DFT results

ScTi4S5 (C2) / DFT (r2SCAN) / atomic volume: 15 Å³/atom
KBeSb (P6<sub>3</sub>/mmc, hexagonal) / DFT (r2SCAN) / mass density: 3.39 g/cm3 / energy relative to the most stable decomposition products: 23 meV per atom / atomization energy per atom: 2.76 eV/atom